First-principles data

crystal & symmetry & method & remark & slope of ln(magnetic moment) vs. ln(volume) & K [GPa] \\
\hline
Au$_{4}$Mg$_{5}$Zr & P4/mmm, no. 123 & DFT-r2SCAN & - & 1.54 & 84.7 \\
AlMoNi$_{14}$ & P4/mmm, no. 123 & DFT-r2SCAN & - & 1.06 & 222 \\
NiSi$_{2}$Sm$_{3}$ & Pnma, no. 62 & DFT-r2SCAN & 4f moments left out & 0.08 & 74.6 \\
Mn4CuAl5 & P4/mmm & DFT-r2SCAN & - & 1.04 & 104 \\
Ba5Ca2Nb3O15 & I4/m & DFT-r2SCAN & - & 0.32 & 113 \\
Ca$_{2}$Ge$_{4}$Ni$_{3}$Pt & P-4m2, no. 115 & DFT-r2SCAN & - & 1.49 & 110 \\
CeFeSi & P4/nmm, no. 129 & DFT-r2SCAN & - & 3.41 & 57.6 \\
In$_{2}$Ti$_{5}$ & C2/m, no. 12 & DFT-r2SCAN & - & 2.57 & 101 \\
BaO$_{6}$PtTa & P312, no. 149 & DFT-r2SCAN & - & 0.10 & 87.8 \\
GeLa$_{4}$P$_{2}$ & Cmcm, no. 63 & r2SCAN+rVV10 & - & 1.30 & 59.6 \\